CaPd2Au4 (No. 139), point defect Ga_Au, 1 in every 16 substituted
functional: HSE
ΔE_sub: -0.63 eV

FeCo2PdNi4 (No. 115)
functional: r²SCAN
a-axis lattice constant: 3.617 Å
c-axis length: 6.965 Å

Sc6Pd5In (No. 12)
functional: r²SCAN
average DOS within approximately ±0.4 eV of the Fermi level: 0.654 states/eV per atom

MnGa12 (No. 204)
functional: r²SCAN
remark: doubtful
frequency of the lowest Γ-point optical mode (negative values denote imaginary frequencies): 54.17 cm⁻¹

KB3S5 (P1), Al substituting for B (site 2 of 3), 1 in 12
functional: M06-SX
theoretical widest band gap in the vicinity of the Fermi level: 3.804 eV
theoretical E_gap (HOMO-LUMO): 3.804 eV

(001) AuCu2 surface (No. 141), 5.7 Å thick film
functional: v2-sregTM
theoretical bandgap: 0.00 eV

Ni3ZnO7 (No. 148)
functional: HSE
theoretical widest band gap in the vicinity of the Fermi level: 2.768 eV
theoretical E_gap (HOMO-LUMO): 2.768 eV

A15 Cr3Ge, point defect Pt_Ge, 1 in every 8 substituted
functional: GGA-PBEsol
average DOS within approximately ±0.4 eV of the Fermi level: 0.776 states/eV per atom

Rb2FeI4 (No. 4), point defect V_Rb[0] (7-fold site), 28-atom host supercell
functional: r²SCAN
total magnetic moment per cell: 17 Bohr magnetons
highest spin moment of any atom: 3.666 Bohr magnetons

Ti3SiN2 (P63/mmc), neutral Ti vacancy (3-fold site), 48-atom cell, from the pure elements
functional: r²SCAN
formation energy: 2.93 eV

(101) YHf4Co5 surface (No. 123), 9.2 Å thick film
functional: HSE12s
remark: doubtful: it includes the strain energy of another functional's geometry
E_surf: 2.39 J/m2

IrCu, (110) thin film, thickness ≈ 8 Å, indexed as {110} in the underlying tetragonal cell, Ni substituted for the outermost Cu
functional: HSE
average DOS within approximately ±0.2 eV of the Fermi level: 0.408 states/eV per atom
spin polarisation in the vicinity of the Fermi level: -33.03 %
highest spin moment of any atom: 1.126 Bohr magnetons

(100) RbSr2TaO5 surface (No. 71), 8.0 Å thick film
functional: MS-PBEl
remark: doubtful: it includes the strain energy of another functional's geometry
E_surf: 0.65 J/m2

NiAg2Cu4 (I4mm), (100) surface, 4.1 Å film
functional: r²SCAN
average nearest-neighbour interatomic distance: 2.480 Å
film thickness (nucleus to nucleus): 3.045 Å
smallest interatomic separation: 2.316 Å

(001) Y3Te2S2 surface (No. 12), 21.5 Å thick film
functional: PET-OMat-S (machine-learned potential)
E_surf: 0.29 J/m2

LiInRh4O8 (No. 216), point defect V_O[0] (next to 1 In and 3 Rh), 28 atoms per supercell, pure elements as reference
functional: SevenNet-0 (machine-learned potential)
formation energy: 2.86 eV

MgZrO3 (R-3)
functional: r²SCAN
theoretical bandgap: 5.10 eV

Mn5Ga6 (No. 71)
functional: r²SCAN
average volume per atom: 14.6 Å3/atom

AlGa3Sb2As2 (No. 38)
functional: DFT-LDA
average volume per atom: 26.7 Å3/atom

Ti7Sn4 (C2/m), Cd substituting for Sn (10-fold site), 1 in 12
functional: r²SCAN
average DOS within approximately ±0.4 eV of the Fermi level: 0.971 states/eV per atom

ordered Cd0.8Zn0.2S, (010) thin film, parent-cubic {110} orientation, thickness of about 10 Å, with replacement of the outermost sulfur by selenium
functional: r²SCAN
theoretical smallest valence-to-conduction band gap at the same k-point: 1.775 eV

K3ReC4N4O2 (No. 2), point defect B_C (site 1 of 2), 1 in every 8 substituted
functional: r²SCAN+D3(BJ)
total magnetic moment per cell: 1 Bohr magnetons
highest spin moment of any atom: 0.290 Bohr magnetons

Hf6Ti6Al3In (No. 42)
functional: GGA-PBEsol
average volume per atom: 18.5 Å3/atom

PtTiNb2S8 (P3m1), neutral Nb vacancy (site 1 of 2), 36-atom cell
functional: DFT-LDA
average DOS within approximately ±0.4 eV of the Fermi level: 0.419 states/eV per atom

In3Ga2P4As (Cm), neutral Cu interstitial, 30-atom cell
functional: HSE
theoretical widest band gap in the vicinity of the Fermi level: 1.253 eV
theoretical E_gap (HOMO-LUMO): 0.000 eV

Ca5Ir3O12 (No. 189)
functional: optB86b-vdW
average DOS within approximately ±0.4 eV of the Fermi level: 0.541 states/eV per atom

Sc5SiTe4 (No. 87)
functional: GGA-PBEsol
average DOS within approximately ±0.2 eV of the Fermi level: 0.594 states/eV per atom
G_VRH: 37.79 GPa
Hill-averaged Young's modulus: 95.99 GPa
C11: 136.1 GPa
C12: 41.44 GPa
C13: 23.47 GPa

avogadrite (KBF4) (Pnma), (001) surface, 10.5 Å film
functional: r²SCAN
E_surf: 0.18 J/m2

Mg2Pt6B (No. 123), point defect V_Mg[0], 36 atoms per supercell, pure elements as reference
functional: HSE
remark: doubtful: it includes the strain energy of another functional's geometry
formation energy: 4.09 eV

CdIrRhAl (No. 216)
functional: GGA-PBEsol
theoretical bandgap: 0.00 eV

MgCd3SeTe3 (No. 156), point defect F_i[0], 32 atoms per supercell, pure elements as reference
functional: GGA-PBEsol
formation energy: -2.76 eV

(11-20) potassium tribromide surface (No. 166), 10.6 Å thick film
functional: r²SCAN
conduction band minimum below the vacuum level: 4.27 eV